{"compound": "AcOOH-mediated oxidation of the silicon model compound Si(SiH₃)₂F–SiH₃ at its Si–Si bond in water", "system": "stepwise oxidation mechanism, 3 additional explicit waters, etchant concentration 1 mol/L", "method": "LC-ωPBE-D3(BJ)/SMD//B3LYP-D4", "remark": "this method missed its lab check; in ωB97M-V/SMD it lies below a neighboring minimum, so is no barrier from that side", "Gibbs energy of the first transition state relative to the separated reactants (Si-O forms and 2 H transfers, 25 °C) [kJ/mol]": 43.8}
{"compound": "H₂PO₄⁻-induced splitting of Hf(OH)₃-OHf(OH)₃ (HfO₂ model cluster) at its Hf–O bond under aqueous conditions", "system": "pathway with the entering group first bound to the metal, at 1 M etchant with 3 more explicit waters", "method": "ωB97M-V/C-PCM//B3LYP-D4", "remark": "this method missed its lab check; in ωB97M-V/SMD it lies below a neighboring minimum, so is no barrier from that side; includes the metal's uptake of water; the metal may hold too few waters; forms with a further bridge, which can be much lower, were left out", "Gibbs energy of the first transition state relative to the separated reactants (Hf-O forms, 25 °C) [kJ/mol]": -101.3, "Gibbs energy of the second transition state relative to the separated reactants (H transfer, 25 °C) [kJ/mol]": -120.6}
{"compound": "aqueous cleavage of the Si-F bond of Si(OSiH3)3-F (a cluster model of fluorinated SiO2) by OH⁻", "system": "associative pathway, 3 additional explicit waters, etchant concentration 1 mol/L", "method": "DLPNO-CCSD(T)/CBS//B3LYP-D4 plus ωB97M-V/SMD solvation", "remark": "this method missed its lab check; no saddle was found, so a constrained structure stands in for it", "Gibbs energy of the first transition state relative to the separated reactants (Si-O forms, 25 °C) [kJ/mol]": 49.5}
{"compound": "the aqueous oxidation of the Si-Ge bond of Si(SiH3)2(OH)-GeH3 (a cluster model of SiGe) by HO2⁻", "system": "3 further explicit waters, etchant at 1 mol/L, multistep oxidation", "method": "PBE0-D3(BJ)/SMD//B3LYP-D4", "remark": "this method missed its lab check; in ωB97M-V/SMD it lies below a neighboring minimum, so is no barrier from that side", "Gibbs energy of the first transition state relative to the separated reactants (Si-O forms, 25 °C) [kJ/mol]": 25.3}
{"compound": "aqueous cleavage of the Ga-O bond of Ga(OH)2(H2O)-OZn(OH)(H2O)2 (a cluster model of an oxide of In, Ga, Zn or Sn, such as IGZO or ITO) by oxalic acid", "system": "pathway with the entering group first bound to the metal, at 1 M etchant with 3 more explicit waters", "method": "ωB97M-V/C-PCM//B3LYP-D4", "remark": "this method missed its lab check; the vibrations don't confirm a saddle; includes the metal's uptake of water; the metal may hold too few waters; forms with a further bridge, which can be much lower, were left out", "Gibbs energy of the first transition state relative to the separated reactants (Ga-O forms, 25 °C) [kJ/mol]": 4.3}
{"compound": "reaction GeH₃-OH + HF + H₃O⁺ (Ge–O cleavage, aq)", "system": "microsolvated by 3 additional H2O, c(preassociated etchant) = 1 mol/L, associative path", "method": "r²SCAN-D4/SMD//B3LYP-D4", "remark": "this method missed its lab check; in ωB97M-V/SMD it lies below a neighboring minimum, so is no barrier from that side", "Gibbs energy of the first transition state relative to the separated reactants (Ge-F forms and H transfer, 25 °C) [kJ/mol]": 15.7}
{"compound": "the aqueous cleavage of the Ge-Ge bond of Ge(GeH3)(OH)2-GeH3 (a cluster model of germanium) by water (helped by ethylenediamine)", "system": "3 further explicit waters, etchant at 1 mol/L, associative path", "method": "PBE0-D3(BJ)/SMD//B3LYP-D4", "remark": "this method missed its lab check; in ωB97M-V/SMD it lies below a neighboring minimum, so is no barrier from that side", "Gibbs energy of the first transition state relative to the separated reactants (Ge-O forms and H transfer, 25 °C) [kJ/mol]": 48.6}
{"compound": "Si(GeH₃)(SiH₃)(OH)-H + CH3CO3H reaction in water (Si-H bond oxidation, SiGe cluster model)", "system": "stepwise oxidation mechanism, 3 additional explicit waters, etchant concentration 1 mol/L", "method": "PBE0-D3(BJ)/SMD//B3LYP-D4", "remark": "this method missed its lab check; in ωB97M-V/SMD it lies below a neighboring minimum, so is no barrier from that side", "Gibbs energy of the first transition state relative to the separated reactants (Si-O forms and 2 H transfers, 25 °C) [kJ/mol]": 65.4, "Gibbs energy of the second transition state relative to the separated reactants (2 H transfers, 25 °C) [kJ/mol]": 66.6}